DFT (PBEsol) predicts that Ag2InGaO4 in P-31m has a lowest photon energy hν with α ≥ 10 μm⁻¹ of 2.945 eV, a reflectance at 589 nm of 21.71 %, an index of refraction at 589 nm of 2.744, an imaginary refractive index (589 nm) of 0.032, an index of refraction at 193 nm of 1.472 and an imaginary refractive index (193 nm) of 0.769. TASK gives LiAgAl2Sn2Se8 in No. 44 a lowest photon energy hν with α ≥ 10 μm⁻¹ of 3.084 eV, a reflectance at 589 nm of 21.24 %, an index of refraction at 589 nm of 2.673, an imaginary refractive index (589 nm) of 0.289, an index of refraction at 193 nm of 2.731 and an imaginary refractive index (193 nm) of 1.910. hybrid DFT (HSE06) gives ilmenite-type ZnSnO3 in No. 148 (under +0.75% shear between [11-20] and [0001]) a lowest photon energy hν with α ≥ 10 μm⁻¹ of 4.546 eV, a reflectance at 589 nm of 10.60 %, an index of refraction at 589 nm of 1.966, an imaginary refractive index (589 nm) of 0.000, an index of refraction at 193 nm of 2.164 and an imaginary refractive index (193 nm) of 0.415. DFT (r2SCAN) predicts that LaHfSbO6 in P312 (+0.5% biaxial strain in the (11-20) plane) has a lowest photon energy hν with α ≥ 10 μm⁻¹ of 4.968 eV, a reflectance at 589 nm of 10.94 %, an index of refraction at 589 nm of 1.988, an imaginary refractive index (589 nm) of 0.000, an index of refraction at 193 nm of 2.309 and an imaginary refractive index (193 nm) of 0.473.